Simulation summary

- Nb2AsP (Imm2), (100) surface, 10.0 Å film: LDA average nearest-neighbour interatomic distance 2.469 Å, vertical distance between the film's topmost and bottommost nuclei 8.558 Å, shortest interatomic distance 2.350 Å
- ordered Hf0.5Ti0.5O2 (C2/m, No. 12), (100) facet, 12.1 Å film: PBEsol average nearest-neighbour interatomic distance 1.893 Å, vertical distance between the film's topmost and bottommost nuclei 10.40 Å, shortest interatomic distance 1.710 Å
- Ba2YTaO6 (Fm-3m), (110) surface, 12.0 Å film: PBE average nearest-neighbour interatomic distance 2.168 Å, vertical distance between the film's topmost and bottommost nuclei 11.41 Å, shortest interatomic distance 1.867 Å
- InGa2As2Sb (P3m1), (11-20) surface, 4.2 Å film: PBEsol average nearest-neighbour interatomic distance 2.485 Å, vertical distance between the film's topmost and bottommost nuclei 2.853 Å, shortest interatomic distance 2.415 Å
- TiVGe2 (Imm2, No. 44), (100) facet, 6.4 Å film: PBEsol average nearest-neighbour interatomic distance 2.511 Å, vertical distance between the film's topmost and bottommost nuclei 4.716 Å, shortest interatomic distance 2.486 Å
- rutile ZnF2 (P42/mnm), (110) surface, 6.7 Å film: PBEsol average nearest-neighbour interatomic distance 1.966 Å, vertical distance between the film's topmost and bottommost nuclei 6.232 Å, shortest interatomic distance 1.925 Å
- half-Heusler ScPdSb (F-43m, No. 216), (110) facet, 4.4 Å film: PBEsol average nearest-neighbour interatomic distance 2.577 Å, vertical distance between the film's topmost and bottommost nuclei 2.451 Å, shortest interatomic distance 2.499 Å
- LiVOS (R3m, No. 160), (11-20) facet, 8.9 Å film: PBEsol (remark: doubtful: the cells may differ in a second way, such as a distortion that only some of them made, so their differences needn't come from the stated change) average nearest-neighbour interatomic distance 1.969 Å, vertical distance between the film's topmost and bottommost nuclei 9.203 Å, shortest interatomic distance 1.797 Å
- Fe3NiB2 (Fmm2, No. 42), (110) facet, 7.2 Å film: PBEsol average nearest-neighbour interatomic distance 2.028 Å, vertical distance between the film's topmost and bottommost nuclei 6.358 Å, shortest interatomic distance 1.904 Å
- SbNbSe4 (P2/m), sheet, 3 layers: PBE+D3(BJ) average nearest-neighbour interatomic distance 2.608 Å, thickness excluding van der Waals radii 14.91 Å, mean interlayer distance 5.847 Å
- PdSeS (Pca21, No. 29), (010) facet, 17.1 Å film: PBEsol average nearest-neighbour interatomic distance 2.277 Å, vertical distance between the film's topmost and bottommost nuclei 15.10 Å, shortest interatomic distance 2.221 Å
- ordered PbS0.5Te0.5 (R-3m, No. 166), (11-20) facet, 8.7 Å film: PBEsol average nearest-neighbour interatomic distance 2.807 Å, vertical distance between the film's topmost and bottommost nuclei 6.780 Å, shortest interatomic distance 2.728 Å